## B13Ge2 [R-3m]
RPBE results
density of states within about 0.4 eV of the Fermi level: 0.132 states/eV per atom

## Pb₂SnFe₆Si₃ [P3m1], using the Fe₆SnGe₂Si₃ cell parameters
r²SCAN+rVV10 results
density of states within about 0.4 eV of the Fermi level: 0.623 states/eV per atom
spin polarisation near the Fermi level: -22.76 %
largest spin moment on one atom: 1.868 μB

## HfTaSi [Pnma]
DFT (PBE) results
density of states within about 0.4 eV of the Fermi level: 0.502 states/eV per atom

## RuNi3Si8 [P4/mmm]
DFT (PBEsol) results
remark: doubtful
density of states within about 0.4 eV of the Fermi level: 0.252 states/eV per atom

## Cr₂OSe [P4̄m2], treated as non-magnetic
DFT (PBE) results
density of states within about 0.4 eV of the Fermi level: 1.224 states/eV per atom

## Zn₅AuAgMg₅ [Pm], biaxially strained by -1.5% in the (010) plane
LAK results
remark: doubtful: the average over energy may be far from the value at the Fermi level itself, and can even change the other way
density of states within about 0.4 eV of the Fermi level: 0.295 states/eV per atom

## Mo₃TaSe₈ [P6̄m2], biaxially strained by +1.6% in the (0001) plane
DFT (PBE) results
remark: doubtful
density of states within about 0.4 eV of the Fermi level: 0.196 states/eV per atom

## Mo₅W₃N₈ [P3̄m1], -3% axial strain in the [11̄00] direction
r2SCAN meta-GGA results
density of states within about 0.4 eV of the Fermi level: 0.346 states/eV per atom
energy relative to the unstrained cell: 16.77 meV/atom
uniaxial stress, positive in tension: -17.77 GPa

## Mo₂WN₃ [P6₃/mmc], at a pressure of 5 GPa
DFT (PBEsol) results
density of states within about 0.4 eV of the Fermi level: 0.444 states/eV per atom

## Pt₃CoTiSi₁₀ [R3m]
AM05 results
density of states within about 0.4 eV of the Fermi level: 0.306 states/eV per atom

## Mn2AsCl [P4mm]
rev-vdW-DF2 results
remark: doubtful
density of states within about 0.4 eV of the Fermi level: 0.371 states/eV per atom

## V₂NbTaN₄ [Pm], -1.5% axial strain in the [100] direction
DFT (PBE) results
density of states within about 0.4 eV of the Fermi level: 0.173 states/eV per atom
energy relative to the unstrained cell: 4.069 meV/atom
uniaxial stress, positive in tension: -8.707 GPa

## Hf3Ti4N7 [R-3m], at 8 GPa
SCAN results
density of states within about 0.4 eV of the Fermi level: 0.349 states/eV per atom

## Bi₂MgO₅ [Cmcm], at a pressure of 3 GPa
DFT (PBEsol) results
density of states within about 0.4 eV of the Fermi level: 0.295 states/eV per atom

## WCoP [Pnma], at a pressure of 3 GPa
DFT-LDA results
density of states within about 0.4 eV of the Fermi level: 0.602 states/eV per atom

## Ti₂CN [P3m1], -1.2% axial strain in the [0001] direction
DFT (PBE) results
density of states within about 0.4 eV of the Fermi level: 0.306 states/eV per atom
energy relative to the unstrained cell: 2.192 meV/atom
uniaxial stress, positive in tension: -5.449 GPa